Crystal & Space group & Case & Functional & Adsorption energy of H on an anion [eV] \\
\hline
La4Ni3O9 & Cmc21 & (100) surface, on: anion & r2SCAN+U & 0.62 \\